We ran r2SCAN+rVV10 on NF3 adsorbed on bare Pd(111) (coverage 0.95 per nm², intact) (remark: at best metastable, as a reacted form is lower in r2SCAN+rVV10) and found that its d_min(N_ads-Pd_surf) is 2.24 Å and its largest F-N bond length change, adsorbed minus free molecule is 0.004 Å.